compound; symmetry; system; functional; remark; principal HFCC A(⁷³Ge), smallest in magnitude [MHz]; principal HFCC A(⁷³Ge), intermediate in magnitude [MHz]; principal ⁷³Ge HFCC of greatest magnitude [MHz]
zinc-blende SiGe; F-43m; vacancy of Ge, an ordered alloy, charge -3, spin 1/2, about C2v symmetry, nucleus: Ge with 4 Si at 2.41 to 2.56 Å, 2.56 Å from the atom with the most spin, mean of 2 alike; HSE06; "a lower, rearranged state exists; the state is in doubt; the isotropic part lacks core polarization"; -50.4; -51.6; -61.5
α-Al2O3; R-3c; nearest-neighbor Ge_{Al}–V_{Al} pair, charge 0, spin 1, about C1 symmetry, nucleus: Ge with 6 O at 1.84 to 1.95 Å, part of the defect, 3.81 Å from the atom with the most spin; HSE06; "the ground state is unsure; the isotropic part lacks core polarization"; 0.14; 0.23; 0.25
rutile GeO2; P4_2/mnm; nearest-neighbor F_{O}–V_{Ge} pair, charge -2, spin 1/2, about Cs symmetry, nucleus: Ge with 6 O at 1.74 to 1.97 Å, 1.91 Å from the atom with the most spin; HSE06; the isotropic part lacks core polarization; 9.82; 10.1; 11.0
diamond-cubic Ge; -; nearest-neighbor V_{Ge}–V_{Ge} pair, at the measured lattice, charge -2, spin 1, about C2h symmetry, nucleus: Ge with 4 Ge at 2.45 to 2.52 Å, 2.52 Å from the atom with the most spin, mean of 4 alike; HSE06; "the ground state is unsure; probably depends on the cell's size; the isotropic part lacks core polarization"; -5.32; -5.49; -8.42
quartz (SiO2); P3_221; nearest-neighbor C_{Si}–Ge_{Si} pair, charge -1, spin 1/2, about C1 symmetry, nucleus: Ge with 4 O at 1.80 to 2.00 Å, part of the defect and with the most spin; HSE06; "this charge is never the stable one; the isotropic part lacks core polarization"; -870; -874; -908